Calculated properties

crystal  space group  case  method  remark  result
Ca₃CuAg(102) slab  P2₁/m  -  r2SCAN+rVV10  -  electron work function 2.63 eV
TaNb₂B₄(017) slab  Immm  -  r2SCAN  -  surface energy γ 3.08 J m⁻²
Ho3Te2  Pnma  -  r2SCAN  -  mass density 8.95 g/cm³; decomposition energy (negative if stable) 3 meV/atom; DOS at E_F 0.37 per eV per atom
W15PtC16  Fmm2  -  r2SCAN  -  total magnetic moment per atom 0.00 Bohr magnetons per atom
Sc₂Zr₅O₁₃  R3  -  PBEsol  -  total magnetic moment per atom 0.00 Bohr magnetons per atom
Hf₃ZnC₂  P6₃/mmc  -  r2SCAN+rVV10  -  mean atomic volume 14.9 Å^3/atom
Zn₃Al₂Te₆  P1  neutral Al vacancy, Al-rich  r2SCAN+rVV10  -  formation enthalpy 2.56 eV
AlTa₂O₆  P4₂/mnm  -  r2SCAN+rVV10  -  max. atomic moment 0.18 Bohr magnetons; magnetization 0.00 T; E(lowest non-FM order) − E(FM) -11 meV per magnetic atom
Mg₃Pt(0001) slab  P6₃cm  -  RPBE  -  N adsorption energy (RPBE) 0.18 eV
Ti₄GaN₂  Cmcm  Rh at infinite dilution  r2SCAN  -  heat of solution of rhodium on the gallium sublattice -0.69 eV; E_sol(Rh_Ga) at the solubility limit 0.54 eV; volume change per Rh atom substituting for Ga -0.1 Å3
TiIn₇Ga₈Sb₁₆  I4̄2m  -  r2SCAN+rVV10  -  mass density 5.57 g/cm³; decomposition energy (negative if stable) 63 meV/atom; cohesive energy of the solid 3.05 eV/atom
Sb4Te3Se3  Cm  -  r2SCAN+rVV10  -  mass density 6.11 g/cm³; decomposition energy (negative if stable) 3 meV/atom; cohesive energy of the solid 2.89 eV/atom
2H-WS₂  P6₃/mmc  -  r2SCAN+rVV10  -  energy per unit area required to peel a layer from the bulk 22.8 meV Å⁻²; exfoliation energy E_exf (dispersion term omitted) 2.04 meV Å⁻²
Ag₂CdGeTeSe₃  P1  -  r2SCAN+rVV10  -  mass density 5.89 g/cm³; decomposition energy (negative if stable) 28 meV/atom; cohesive energy of the solid 3.08 eV/atom
Rb₄OBr₂  I4/mmm  -  r2SCAN+rVV10  -  mass density 3.47 g/cm³; decomposition energy (negative if stable) 17 meV/atom; cohesive energy of the solid 2.92 eV/atom
SrPtSi(520) slab  P2₁3  -  r2SCAN  -  surface energy γ 1.20 J m⁻²
ordered Mg₀.₇₅Hg₀.₂₅Te  P4̄3m  Bi-for-Te substitution  r2SCAN+rVV10, against HSE06's band edges  -  donor CTL below the CB minimum 1.48 eV; acceptor level above the VBM 0.94 eV; deepest defect transition level, from the nearer of the VBM and CBM 0.94 eV; defect PL peak position 0.70 eV; classical barrier for nonradiative carrier capture 0.36 eV
HgCd7Te8  F-43m  (210) surface  r2SCAN+rVV10  -  surface energy γ 0.52 J m⁻²
LaPd₆As₄  P6̄m2  -  r2SCAN  -  total magnetic moment per atom 0.00 Bohr magnetons per atom
NaMo₃Se₃(101̄0) slab  P6₃/m  -  the study of adsorption in HSE06+D4 (starting from r2SCAN+rVV10's structures)  -  CO adsorption energy (HSE06+D4) -0.48 eV
Zr₂As₃Se  P4mm  -  r2SCAN+rVV10  -  total magnetic moment per atom 0.00 Bohr magnetons per atom
Sr4Nb5O15  C2/m  neutral O vacancy  r2SCAN  -  vacancy-induced change in total magnetic moment 0.00 Bohr magnetons
LaPtSi2  Cmcm  (131) surface  r2SCAN  -  surface energy γ 1.26 J m⁻²
YRh₄Ga₃  P4/mmm  -  r2SCAN  -  rigidity modulus 67 GPa; tensile modulus 178 GPa
ilmenite CdSnO₃(0001) slab  R3̄  -  r2SCAN  -  E_vac − E_CBM (semilocal DFT) 4.57 eV; ionisation potential from a semi-local functional 6.41 eV
BaP₃  C2/m  -  a fit to the RPA's screening (on r2SCAN's bands)  -  inverse screening length 1.24 Å⁻¹
Mg₃WN₄  Pmn2₁  -  HSE06 with spin-orbit coupling where it matters, at 300 K  -  HSE06 electron DOS mass 2.60 m0
ordered ZnSnSb₀.₅P₁.₅  C2  F interstitial  a hydrogen-like model (on r2SCAN+rVV10's band mass)  a hydrogen-like estimate  acceptor level above the VBM 0.02 eV; deepest defect transition level, from the nearer of the VBM and CBM 0.02 eV
TaCd₇Sn₈Sb₈As₈  P1  -  r2SCAN+rVV10  -  formation energy -0.04 eV/atom
Zr₆O₂N(120) slab  Pnnm  -  r2SCAN  -  surface energy γ 1.82 J m⁻²
Hf₃Si  Cmcm  no spin  r2SCAN  -  formation energy -0.51 eV/atom
Na₆Si₂Se₇  C2/c  -  HSE06  -  calculated band gap 3.26 eV